## NaZn3BO5 (space group P1)
r²SCAN results
net magnetic moment: 0.0 μB/atom

## AgTe (space group P21/c)
r²SCAN results
net magnetic moment: 0.0 μB/atom

## TiBrF3 (space group #36)
rev-vdW-DF2 results
net magnetic moment: 0.0 μB/atom

## RbI2Br (space group #62)
r2SCAN+rVV10 results
net magnetic moment: 0.0 μB/atom

## KNa2SbS4 (space group #121)
r2SCAN+rVV10 results
net magnetic moment: 0.0 μB/atom

## Li2CoRhO4 (space group #166)
GGA-PBEsol results
net magnetic moment: 0.0 μB/atom

## VSiB (space group Cmcm)
r²SCAN results
net magnetic moment: 0.0 μB/atom

## NaCuO2 (space group Pnma)
r²SCAN results
net magnetic moment: 0.0 μB/atom

## Na2PbSe2 (space group P-3m1)
r2SCAN+rVV10 results
net magnetic moment: 0.0 μB/atom

## Sr2Zr(CN2)4 (space group #53)
r²SCAN results
net magnetic moment: 0.0 μB/atom

## YSi2 (space group #191)
r²SCAN results
net magnetic moment: 0.0 μB/atom

## Ni(OH)2 (space group #164)
r²SCAN results
net magnetic moment: 0.0 μB/atom

## Cs2NaRhF6 (space group #225)
GGA-PBEsol results
net magnetic moment: 0.0 μB/atom

## Ba3UO6 (space group #14)
r²SCAN results
net magnetic moment: 0.0 μB/atom

## Li2H (space group #164)
rev-vdW-DF2 results
net magnetic moment: 0.0 μB/atom

## BiP3O9 (space group #14)
r²SCAN results
net magnetic moment: 0.0 μB/atom

## Sr2Hg2U3O12 (space group #164)
r²SCAN results
net magnetic moment: 0.0 μB/atom

## Mg6PdGa2 (space group #189)
GGA-PBEsol results
net magnetic moment: 0.0 μB/atom

## Mg6RhAl2 (space group #189)
r²SCAN results
net magnetic moment: 0.0 μB/atom

## YMg3Au4 (space group #229)
GGA-PBE results
net magnetic moment: 0.0 μB/atom

## Ta2N3 (space group C2/m)
r²SCAN results
net magnetic moment: 0.0 μB/atom

## Ni2PdBe3 (space group #123)
GGA-PBEsol results
net magnetic moment: 0.0 μB/atom

## Na3NbSe4 (space group #5)
r2SCAN+rVV10 results
net magnetic moment: 0.0 μB/atom

## KAlSiS4 (space group #82)
r²SCAN results
net magnetic moment: 0.0 μB/atom

## majindeite (Mg2Mo3O8)
r²SCAN results
net magnetic moment: 0.0 μB/atom

## Y2NiO2 (space group #139)
r²SCAN results
remark: the magnetic order is undecided
net magnetic moment: 0.0 μB/atom

## GaBiPo (space group #166)
r2SCAN+rVV10 results
net magnetic moment: 0.0 μB/atom

## RbDyO2 (space group #166)
r²SCAN results
remark: 4f moments left out
net magnetic moment: 0.0 μB/atom

## Sr2SnN (space group Cmcm)
rev-vdW-DF2 results
net magnetic moment: 0.0 μB/atom

## TmAg2SbS4 (space group #3)
r²SCAN results
remark: 4f moments left out
net magnetic moment: 0.0 μB/atom

## AlSnSbO6 (space group #149)
HSE results
net magnetic moment: 0.0 μB/atom

## HfTa3C4 (space group #221)
r²SCAN results
net magnetic moment: 0.0 μB/atom